| crystal | symmetry | method | result |
|---|---|---|---|
| rhombohedral ordered Sn0.75Si0.25O2 | R-3 | rigid-ion Morse (force field) | modulus of rigidity (Hill average) 111.8 GPa; isotropic Young's modulus in the Voigt–Reuss–Hill (VRH) scheme 291.6 GPa; c11 448.7 GPa; c12 188.2 GPa; c13 124.1 GPa; c33 468.0 GPa |
| trigonal Ba5V2Cr3O14 | P3m1 | PBE+U | net magnetization 0.25 μB per atom |
| hexagonal titanium(IV) oxide | P6_222 | SevenNet-0 (machine-learned potential) | structural energy difference relative to the P3121 form 1.70 meV atom⁻¹ |
| rhombohedral ordered PbS0.5Se0.5 | R-3m | LDA | lowest Γ-point phonon frequency excluding acoustic modes (imaginary reported as negative) 59.47 cm^-1 |